First-principles data

Sc3NiCu2 (Cmmm) by HSE -> lowest optical phonon at the zone centre (negative if imaginary) 53.65 cm⁻¹